Formula	Method	Result
cubic TiW(111) [bcc (111)]/rhombohedral RbHoS2(0001), coincidence cell 2	r2SCAN+rVV10	shortest interatomic distance across the interface 3.50 Å; dipole potential step across the interface 1.67 eV
tetragonal MgH2(100)/cubic Si(100), coincidence cell 3	r2SCAN+rVV10	shortest interatomic distance across the interface 1.50 Å; dipole potential step across the interface -0.497 eV
cubic Al(100)/cubic BeTe(100), coincidence cell 2	r2SCAN+rVV10	shortest interatomic distance across the interface 2.53 Å; dipole potential step across the interface -0.765 eV
cubic LaB6(111)/trigonal InSiTe3(0001)	r2SCAN+rVV10	shortest interatomic distance across the interface 3.15 Å; dipole potential step across the interface -0.954 eV
Im-3m Nb(110) on P42/mnm MgF2(100), fit 2	r2SCAN+rVV10	shortest interatomic distance across the interface 2.18 Å; dipole potential step across the interface 0.212 eV
cubic Au(110)/tetragonal MgSiAs2(101)	r2SCAN+rVV10	shortest interatomic distance across the interface 2.38 Å; dipole potential step across the interface 0.778 eV
hexagonal C(0001)/tetragonal BaTiO3(100), coincidence cell 2	r2SCAN+rVV10	shortest interatomic distance across the interface 3.33 Å; dipole potential step across the interface 1.23 eV
P63/mmc Co(10-11) on Pnma Ca2Si(100)	r2SCAN+rVV10	shortest interatomic distance across the interface 2.29 Å; dipole potential step across the interface 3.19 eV
cubic NiAl(110)/monoclinic GdNbO4(110), coincidence cell 3	r2SCAN+rVV10	shortest interatomic distance across the interface 1.86 Å; dipole potential step across the interface 2.31 eV
tetragonal TaRu(111)/tetragonal BaTe2(101)	r2SCAN+rVV10	shortest interatomic distance across the interface 2.74 Å; dipole potential step across the interface 0.0332 eV
cubic CaF2(111)/SiO2(101) (I-42d), coincidence cell 2	r2SCAN+rVV10	shortest interatomic distance across the interface 1.60 Å
P63/mmc Ta2AlC(0001) on C2/c YNbO4(010)	r2SCAN+rVV10	shortest interatomic distance across the interface 2.04 Å; dipole potential step across the interface 1.11 eV
trigonal Sc2C(0001)/hexagonal BaAl2O4(0001)	r2SCAN+rVV10	shortest interatomic distance across the interface 2.20 Å; dipole potential step across the interface 1.85 eV
orthorhombic Au2O3(010)/rhombohedral InF3(01-12)	r2SCAN+rVV10	shortest interatomic distance across the interface 2.01 Å; dipole potential step across the interface -0.597 eV
orthorhombic V3B4(110)/cubic BeTe(110)	r2SCAN+rVV10	shortest interatomic distance across the interface 1.91 Å; dipole potential step across the interface 0.411 eV
hexagonal Zr5Si3(0001)/trigonal Pr2O3(0001)	r2SCAN+rVV10	shortest interatomic distance across the interface 2.06 Å; dipole potential step across the interface 0.917 eV
cubic CoSi(110)/cubic GaSb(110)	r2SCAN+rVV10	shortest interatomic distance across the interface 2.44 Å; dipole potential step across the interface 0.716 eV
hexagonal PtSn(10-10)/rhombohedral LiCoO2(10-14)	r2SCAN+rVV10	shortest interatomic distance across the interface 2.12 Å; dipole potential step across the interface 0.295 eV
cubic YZn(111)/trigonal SnS2(0001)	r2SCAN+rVV10	shortest interatomic distance across the interface 2.34 Å; dipole potential step across the interface -2.82 eV
hexagonal La(0001)/cubic BaF2(111)	r2SCAN+rVV10	shortest interatomic distance across the interface 2.55 Å; dipole potential step across the interface 1.74 eV
orthorhombic ZrSi2(001)/trigonal GeO2(10-10)	r2SCAN+rVV10	shortest interatomic distance across the interface 1.68 Å; dipole potential step across the interface -0.318 eV
cubic Rh(100)/rhombohedral RbLaO2(10-14)	r2SCAN+rVV10	shortest interatomic distance across the interface 2.07 Å; dipole potential step across the interface 3.15 eV
hexagonal Co(10-10)/trigonal La2O2S(01-11)	r2SCAN+rVV10	shortest interatomic distance across the interface 1.93 Å; dipole potential step across the interface 1.96 eV
monoclinic HfTe3(001)/orthorhombic In4Se3(010)	r2SCAN+rVV10	shortest interatomic distance across the interface 3.68 Å; dipole potential step across the interface -0.112 eV